Compound & Space group & System & Method & Calculated smallest direct gap [eV] \\
\hline
monoclinic Ba3Sc2Bi4 & C2/m & +1.5% biaxial strain in the (100) plane, other dimensions held & hybrid DFT (HSE06) & 0.973 \\